DFT results

Formula  Space group  System  Functional  Remark  Result
α-quartz SiO2  P3_221, trigonal  C_Si-F_O, charge 0, C1 symmetry, local vibrational mode: the highest of 4, mainly a stretch of O-C  r2SCAN  its lab check passed, but had no case like this  harmonic wavenumber 1305 cm-1; harmonic wavenumber (¹³C in place of ¹²C at the defect's C) 1290 cm-1; harmonic wavenumber (¹⁸O in place of ¹⁶O at an O 1.35 Å from the defect's C) 1273 cm-1
diamond cubic Si  Fd-3m  As on Si's site next to interstitial O, charge +1, Cs symmetry, local vibrational mode: the highest of 2, an asymmetric Si-O-Si stretch  RPBE at r2SCAN's lattice  -  harmonic wavenumber (64-site cell, one k-point) 1076 cm-1